First-principles data

compound & system & theory & remark & log10 of the net rate per site in s⁻¹, ignoring competing reactions (150 °C) & log10 of the net rate per site in s⁻¹, ignoring competing reactions (250 °C) & log10 of the net rate per site in s⁻¹, ignoring competing reactions (350 °C) \\
\hline
methyl-terminated amorphous SiO$_{2}$ with residual OH (2.8 Si-CH$_{3}$ and 1.4 OH per nm²), a model of SiOCH & reaction O-H* + RuCp2 → O-Ru(C5H5)* + CpH (RuCp2 = bis(cyclopentadienyl)ruthenium) at a full inhibitor layer of acetic acid (bound by AcOH + OH* → C2H3O2* + H2O; 0.7 per nm²), cell footprint 1.45 nm², gas pressure set to 10 Pa & transition-state theory on optB88-vdW//r²SCAN+rVV10 & not checked against measurements; one patch of a glass that a learned potential made; the slab may have a lower form; with estimated vibrations & -21.6 & -16.6 & -13.4 \\
bare Ru(0001) & reaction RuCpEt(CO)2 → C9H9O2Ru* + H* (by C-H scission; RuCpEt(CO)2 = dicarbonyl(cyclopentadienyl)(ethyl)ruthenium) at a full inhibitor layer of acetylacetone (enol) (bound by Hacac → C5H7O2* + ½ H2; 2.5 per nm²), less one molecule per cell,, 1.57 nm² cell, gas at 10 Pa & transition-state theory on rev-vdW-DF2//r²SCAN+rVV10 & not checked against measurements; assumes that the H is carried off; with estimated vibrations & 2.4 & 1.3 & 0.7 \\